Calculated properties

Crystal; Functional; Remark; Allen-Feldman thermal conductivity at 300 K [W/m-K]; Heat diffusivity at 300 K [mm²/s]
amorphous Ta60Nb33Zr7 oxide; r2SCAN+rVV10; "a learned potential made the glass; this method failed its lab check; its conductivities tend to be low"; 0.678; 0.318
a-Ge50Si8Se42; r2SCAN+rVV10; "a learned potential made the glass; this method failed its lab check; its conductivities tend to be low"; 0.224; 0.148
a-Al0.75Si0.16Y0.09O0.807N0.516; r2SCAN+rVV10; "a learned potential made the glass; this method failed its lab check; its conductivities tend to be low"; 1.28; 0.556
amorphous 30Ta2O5–23.8Nb2O5–27.7HfO2–18.5GeO2 (mol%); r2SCAN+rVV10; "a learned potential made the glass; this method failed its lab check; its conductivities tend to be low"; 0.649; 0.301
a-Si0.79Al0.21O1.111N0.523; r2SCAN+rVV10; "a learned potential made the glass; this method failed its lab check; its conductivities tend to be low"; 1.09; 0.552
a-Si67H33 (1.836 g/cm3); r2SCAN+rVV10; "a learned potential made the glass; the alloy has partly unmixed; this method failed its lab check; its conductivities tend to be low"; 0.468; 0.296
amorphous 29.5La2O3–48.5HfO2–22Al2O3 (mol%); r2SCAN+rVV10; "a learned potential made the glass; this method failed its lab check; its conductivities tend to be low"; 0.747; 0.329
amorphous 73.9SnO2–13.6In2O3–12.5ZnO (mol%); r2SCAN+rVV10; "a learned potential made the glass; this method failed its lab check; its conductivities tend to be low"; 0.798; 0.321
amorphous 37.6La2O3–22.4Al2O3–40HfO2 (mol%); r2SCAN+rVV10; "a learned potential made the glass; this method failed its lab check; its conductivities tend to be low"; 0.729; 0.329
amorphous Ta40Hf28Al16Zr16 oxide; r2SCAN+rVV10; "a learned potential made the glass; this method failed its lab check; its conductivities tend to be low"; 0.779; 0.326
amorphous Hf58Al42 oxynitride with 7% N; r2SCAN+rVV10; "a learned potential made the glass; this method failed its lab check; its conductivities tend to be low"; 0.848; 0.335
amorphous 55.9Ta2O5–24.3Al2O3–19.8BaO (mol%); r2SCAN+rVV10; "a learned potential made the glass; this method failed its lab check; its conductivities tend to be low"; 0.619; 0.288
amorphous Ti88Nb12 oxide; r2SCAN+rVV10; "a learned potential made the glass; this method failed its lab check; its conductivities tend to be low"; 1.14; 0.441
amorphous Ag25Ge9Te66; r2SCAN+rVV10; "a learned potential made the glass; this method failed its lab check; its conductivities tend to be low"; 0.170; 0.125
a-Si0.86Zr0.14O0.687N0.875; r2SCAN+rVV10; "a learned potential made the glass; this method failed its lab check; its conductivities tend to be low"; 1.01; 0.510
amorphous 27.5Ga2O3–25.2In2O3–47.3SnO2 (mol%); r2SCAN+rVV10; "a learned potential made the glass; this method failed its lab check; its conductivities tend to be low"; 0.803; 0.323
amorphous In49Zn26Sn25 oxide; r2SCAN+rVV10; "a learned potential made the glass; this method failed its lab check; its conductivities tend to be low"; 0.775; 0.307
a-As31Ge25Se44; r2SCAN+rVV10; "a learned potential made the glass; this method failed its lab check; its conductivities tend to be low"; 0.160; 0.116
amorphous 83HfO2–9TiO2–8ZrO2 (mol%); r2SCAN+rVV10; "a learned potential made the glass; this method failed its lab check; its conductivities tend to be low"; 0.846; 0.333
amorphous 71.8TiO2–16Ta2O5–12.2Bi2O3 (mol%); r2SCAN+rVV10; "a learned potential made the glass; this method failed its lab check; its conductivities tend to be low"; 0.814; 0.342
amorphous 91.3HfO2–8.7Nb2O5 (mol%); r2SCAN+rVV10; "a learned potential made the glass; this method failed its lab check; its conductivities tend to be low"; 0.857; 0.339
a-Ge50Se24Te17S9; r2SCAN+rVV10; "a learned potential made the glass; this method failed its lab check; its conductivities tend to be low"; 0.192; 0.132
amorphous 45.4ZnO–30.9SiO2–20.6WO3–3.1In2O3 (mol%); r2SCAN+rVV10; "a learned potential made the glass; this method failed its lab check; its conductivities tend to be low"; 0.575; 0.264
amorphous Ge31Sb23As8Te38; r2SCAN+rVV10; "a learned potential made the glass; this method failed its lab check; its conductivities tend to be low"; 0.159; 0.123